| compound | symmetry | method | result |
|---|---|---|---|
| EuAsO2Br | P21/m | r²SCAN | magnetisation 0.79 T |
| Rh2PtIn | I4/mmm | r²SCAN | magnetisation 0.16 T; spin polarisation at Fermi level 26 % |
| C16H14Ag2CuN6 | C2/c | r²SCAN+rVV10 | magnetisation 0.026 T |
| VRh2Pt8 | C2/m | r²SCAN | magnetisation 0.10 T; spin polarisation at Fermi level -13 % |